DFT results

With DFT-r2SCAN, we obtain for cubic Sc₂RuRh in Fm3̄m a V/N of 16 Å^3/atom.

With DFT-r2SCAN, we obtain for monoclinic Ba₆Au₃Ge in P2₁/m a V/N of 41 Å^3/atom.